GGA-PBEsol run on ordered ScSe0.5Te0.5 (P63/mmc, hexagonal) finished: B0 = 79 GPa
LDA run on BAlAs2 (Pmm2, orthorhombic), -1.5% biaxial strain in the (001) plane finished: calculated electronic band gap = 0.00 eV